Simulation summary

Compound & Space group & Functional & Shear modulus [GPa] & Young's modulus [GPa] \\
\hline
LiScO2 & Pnma & DFT (r2SCAN) & 84 & 205 \\
Ti4Cr2AlC5 & P63/mmc & DFT-PBEsol & 163 & 393 \\
Ti7Ni4SiB12 & Pmmm & DFT (r2SCAN) & 137 & 345 \\
VAs$_{2}$O$_{6}$ & P1, triclinic & r2SCAN+U & 87 & 225 \\